Calculated properties

Ta2MoOs (space group Fm-3m), ε_biax = +3% in the (111) plane
functional: HSE06
DOS within ~0.2 eV of EF: 0.129 states/eV per atom

CuZn2AlTe4 (space group Ama2)
functional: PBEsol
average electron effective mass: 0.12 m₀

SrEu4Mg (space group P4/mmm)
functional: HSE06
calculated bandgap: 0.00 eV

CaGeBr6 (space group Fm-3m)
functional: GW (G0W0@r2SCAN)
calculated lowest direct bandgap: 2.079 eV

K2MgZrSe3S (space group P1)
functional: HSE06
calculated bandgap: 1.71 eV

Au9Li (space group Pmmm)
functional: r2SCAN
remark: without LO-TO splitting
highest-frequency Γ mode without LO–TO splitting: 309 cm⁻¹

Tl3SeO3F3 (space group R3m)
functional: mBJ
calculated bandgap: 2.52 eV

Cu2C2N2SeS (space group Pm)
functional: r2SCAN
remark: doubtful: it includes the strain energy of another functional's geometry
formation energy from the elements: 0.15 eV atom⁻¹

LaAu2Cu2 (space group I4/mmm)
functional: PBEsol
C33: 140.6 GPa
C44: 7.14 GPa
Poisson's ratio νH in the Hill approximation: 0.448
isotropic aggregate VP: 3.271 km s⁻¹
transverse elastic wave velocity in the polycrystal: 1.007 km s⁻¹
θD from elastic constants: 127.6 K

LaTlS2 (space group R-3m), lattice fixed to that of LaTlSe2
functional: PBEsol
harmonic mean of the directional hole effective masses: 0.467 m₀
G_VRH: 18.01 GPa
aggregate Young's modulus Y (VRH): 44.67 GPa
C11: 63.47 GPa
C12: 17.30 GPa

Sr4MgS5 (space group I4/mmm)
functional: HSE06
mean atomic volume: 25.8 A^3/atom

Yb4SiSe3 (space group P2/c)
functional: HSE06
remark: doubtful
DOS within ~0.4 eV of EF: 0.620 states/eV per atom